First-principles data

| Compound | Symmetry | System | Method | Remark | Result |
|---|---|---|---|---|---|
| PbSrHf2O6 | P-6m2 | - | BLYP | doubtful: it includes the strain energy of another functional's geometry | enthalpy of formation -2.72 eV per atom |
| C40 VSi2 | - | -1.6% uniaxial strain parallel to [11-20] | PBE | - | mean density of states in a window of roughly ±0.2 eV centred on EF 0.592 states/eV per atom; strain energy Es 3.909 meV/atom; uniaxial stress σ (positive in tension) -6.019 GPa |
| Ta2NbCo9 | R3m | - | MACE-MPA-0 (machine-learned potential) | - | Hill-averaged shear modulus GH 101.7 GPa; modulus of elasticity (Hill average) 266.9 GPa; C11 401.4 GPa; C12 183.1 GPa; C13 144.8 GPa; C33 385.2 GPa |
| InAlO3 | R3c | - | PBE | - | enthalpy of formation -2.18 eV per atom |